[G0W0@ωB97X-D3(BJ)//ωB97X-D3(BJ)] gaseous CH2(SiCl3)2, name: bis(trichlorosilyl)methane (remark: not checked against measurements): binding energy of occupied level 12 (counted from the highest, with levels of like energy grouped) = 23.5 eV, binding energy of occupied level 13 (counted from the highest, with levels of like energy grouped) = 25.6 eV, binding energy of occupied level 14 (counted from the highest, with levels of like energy grouped) = 26.6 eV